Q: What does r2SCAN + T-matrix and Boltzmann transport give for P_{i} in AlAs (q = -1, defect density 1×10²⁰ cm⁻³, without phonon-carrier scattering) (remark: this method missed its lab check on dopants that give free carriers; the defect's scattering is probably a little low)?
A: The relative lowering of the 300 K lattice thermal conductivity is 69 % and the increase in thermal resistivity at 300 K is 22 m K/kW.